Mn2NiAl2B2 in No. 10 | r2SCAN | maximum local moment m_max: 2.43 μB | Js: 0.00 T | abs((N_↑ − N_↓)/(N_↑ + N_↓)) at EF: 0.00 % | min(E_non-FM) − EFM: -92 meV per magnetic atom
BeMnO3 in No. 167 | r2SCAN | maximum local moment m_max: 2.42 μB | Js: 0.00 T | min(E_non-FM) − EFM: -53 meV per magnetic atom
Ba6NiIn2 in P21/c | r2SCAN | maximum local moment m_max: 0.32 μB | Js: 0.06 T | abs((N_↑ − N_↓)/(N_↑ + N_↓)) at EF: 92 % | min(E_non-FM) − EFM: 81 meV per magnetic atom
ScMnCo4Al2 in No. 141 | r2SCAN | maximum local moment m_max: 3.18 μB | Js: 0.00 T | abs((N_↑ − N_↓)/(N_↑ + N_↓)) at EF: 0.00 % | min(E_non-FM) − EFM: -9 meV per magnetic atom